{"formula": "CaSr3Ba6Ge4N12", "sg": "P1", "xc": "HSE06 hybrid DFT", "calculated energy gap [eV]": 2.50}
{"formula": "GeOF2", "sg": "Pna2_1", "xc": "HSE06 hybrid DFT", "calculated energy gap [eV]": 6.71}
{"formula": "Be2TeSe", "sg": "P-4m2", "xc": "G0W0 with spin-orbit coupling", "calculated energy gap [eV]": 3.01}
{"formula": "Ta2SrSi4O14", "sg": "Pc", "xc": "r2SCAN meta-GGA", "calculated energy gap [eV]": 4.61}
{"formula": "GaBiO3", "sg": "Pc", "xc": "DD-r2SCANH with spin-orbit coupling", "calculated energy gap [eV]": 3.90}
{"formula": "Hf4Cr3Ag2Si3O24", "sg": "R32", "xc": "HSE06 hybrid DFT", "calculated energy gap [eV]": 2.80}
{"formula": "RePbO3F3", "sg": "R3", "xc": "HSE06 hybrid DFT", "calculated energy gap [eV]": 4.97}
{"formula": "RaSiO3", "sg": "C2/c", "xc": "DD-r2SCANH with spin-orbit coupling", "calculated energy gap [eV]": 7.74}